At the PET-MAD-S 1.6+D3(BJ) (machine-learned potential) level, InGa2Al2As5 (Cm) shows an E_form of -0.48 eV atom⁻¹.
According to SevenNet-0 (machine-learned potential), ZrSnO4 (C2) has an E_form of -2.21 eV atom⁻¹.
According to PET-OMat-S (machine-learned potential), ordered NiSi0.25Ge0.75 (#6) has an E_form of -0.33 eV atom⁻¹.
According to DFT (LDA), HgNiO2 (#166) has an E_form of -0.79 eV atom⁻¹.
According to DFT (LDA), Y2ScAlN4 (#10) has an E_form of -1.91 eV atom⁻¹.
According to DFT (PBE), Ag3Sn (#221) has an E_form of 0.00 eV atom⁻¹. Experimentally, Ag3Sn (Pmmn) has a formation enthalpy of -16.8 kJ/mol, or -0.0435 eV/atom (298 K).
At the rev-vdW-DF2 level, Ca3SnI8 (P3m1) shows an E_form of -1.68 eV atom⁻¹.
According to PET-OMat-S (machine-learned potential), ZrRu2Nb2N5 (Imm2) has an E_form of -0.53 eV atom⁻¹.
At the SevenNet-0 (machine-learned potential) level, Pb2Si4C5Ge (#156) (remark: doubtful: it includes the strain energy of another functional's geometry) shows an E_form of 0.38 eV atom⁻¹.
According to DFT (PBEsol), ordered Ta0.4Nb0.6C (#12) has an E_form of -0.66 eV atom⁻¹.
According to DFT (r2SCAN), KSnP (#186) has an E_form of -0.45 eV atom⁻¹.
At the RPBE level, Rb4CuBiBr3 (#187) shows an E_form of -1.14 eV atom⁻¹.
At the PET-MAD-S 1.6 (machine-learned potential) level, PbSiS2F2 (#31) (remark: doubtful: it includes the strain energy of another functional's geometry) shows an E_form of -1.60 eV atom⁻¹.
At the PBE+D3(BJ) level, Mg2Cd2Se3Te (#25) (remark: doubtful: it includes the strain energy of another functional's geometry) shows an E_form of -0.79 eV atom⁻¹.
According to DFT (PBE), BaAl2HfO6 (#123) has an E_form of -2.83 eV atom⁻¹.
At the DFT (PBEsol) level, CaCdGeP2 (#186) shows an E_form of -0.44 eV atom⁻¹.
According to DFT (PBEsol), OsTcO6 (#123) has an E_form of -1.28 eV atom⁻¹.
According to PET-OMat-S (machine-learned potential), Ta4N5 (#87) has an E_form of -1.14 eV atom⁻¹.
At the DFT (LDA) level, Pb2CuS3 (#174) (remark: doubtful: it includes the strain energy of another functional's geometry) shows an E_form of -0.14 eV atom⁻¹.
At the DFT (PBE) level, ZrTi3N4 (Cmmm) shows an E_form of -1.67 eV atom⁻¹.
According to DFT (PBE), CaPbTi2O6 (#99) has an E_form of -2.70 eV atom⁻¹.
According to DFT (LDA), Sn2S3Se (Cm) (Cm order with 38% unlike pairs) (remark: doubtful: it includes the strain energy of another functional's geometry) has an E_form of -0.47 eV atom⁻¹.
According to revTPSS, AgInB4C4 (#10) (remark: doubtful: it includes the strain energy of another functional's geometry) has an E_form of 0.28 eV atom⁻¹.
According to DFT (PBEsol), ZrSiGe2 (#156) has an E_form of -0.14 eV atom⁻¹.
According to DFT (PBEsol), Y2Sc3InN6 (Cm) (remark: doubtful: it includes the strain energy of another functional's geometry) has an E_form of -1.65 eV atom⁻¹.
According to PET-OMAD-S (machine-learned potential), alpha-Bi2Pd (#12) (started as C2/m) (remark: doubtful: it includes the strain energy of another functional's geometry) has an E_form of -0.27 eV atom⁻¹.
At the rVV10 level, Al4B4N7As (#6) shows an E_form of -0.78 eV atom⁻¹.
At the MACE-MPA-0 (machine-learned potential) level, Co2Pd2GeSi3 (#6) shows an E_form of -0.48 eV atom⁻¹.
At the DFT (PBE) level, CaSc2Si2O8 (#165) shows an E_form of -3.12 eV atom⁻¹.
At the MACE-MPA-0 (machine-learned potential) level, Y2Sc2InN5 (R3m) shows an E_form of -1.38 eV atom⁻¹.
According to PET-OMat-S (machine-learned potential), SiC (Imm2) (remark: doubtful: it includes the strain energy of another functional's geometry) has an E_form of 0.45 eV atom⁻¹. As measured, SiC (phase not stated) has a formation enthalpy of -66.2 kJ/mol (298 K).
At the SevenNet-0 (machine-learned potential) level, InAuO (P4/mmm) (remark: doubtful: it relaxed to a cell whose proportions differ from the given one's by over 8%) shows an E_form of -0.07 eV atom⁻¹.